First-principles data

junction between YSc0.25In0.75O3 and Ba0.5Sr0.5TiO3, coherently strained to (001)-oriented Ba0.5Sr0.5TiO3 by a dielectric-dependent hybrid with spin–orbit coupling (remark: this method failed a lab check: barrier for electrons) => barrier height for electrons going from the first layer to the second layer -1.99 eV
junction between GaP and GaAs, coherently strained to (001)-oriented GaAs0.625P0.375 by HSE06 with spin–orbit coupling => barrier height for electrons going from the first layer to the second layer 0.000341 eV, barrier height for holes going from the first layer to the second layer -0.447 eV, calculated band gap of the first layer 1.83 eV, calculated band gap of the second layer 1.39 eV